With r2SCAN meta-GGA, we obtain for Ba2UO5 [C2/c, #15] a bandgap (r2SCAN, SOC not included) of 2.43 eV.